Computed values

BEEF-vdW predicts that the (110) surface of MgScRhZn in F-43m (9.0 Å film) has an electronic density of states near the Fermi level (within about 0.2 eV) of 0.719 states/eV per atom. PBEsol predicts that Hg4S3Se in P3m1 has a lattice constant a of 4.199 angstrom and a c-axis length of 27.46 angstrom. DSH gives a neutral native Cl interstitial in KLiMnCl₆ in P312 (periodic cell with 27 atoms) (remark: doubtful) a calculated largest energy gap near the Fermi level of 2.076 eV. WC predicts that In₈N₅P₃ in Pm has an electronic density of states near the Fermi level (within about 0.4 eV) of 0.076 states/eV per atom.